Calculations on an O atom (neighbours Ga at 1.96 Å (which has 5 O), In at 2.11 Å (6 O), In at 2.19 Å (6 O), In at 2.27 Å (5 O); 2.09 Å from the defect) at an O vacancy (charge 0; the missing O was bonded to 2 In and 2 Ga; nearest metals Ga at 1.3 Å, In at 1.9 Å, In at 2.2 Å, Ga at 2.6 Å and Ga at 3.6 Å) in amorphous In-Ga-O with In:Ga = 1:1 with LAK with a full core hole on r²SCAN geometries (remark: such values missed their lab check; a learned potential made the glass) yield a ΔE_onset (O K-edge XAS, relative to the same atom without the defect) of -0.34 eV and a shift of the intensity-weighted mean energy of the O K-edge absorption vs. the same atom with the defect absent of -0.08 eV.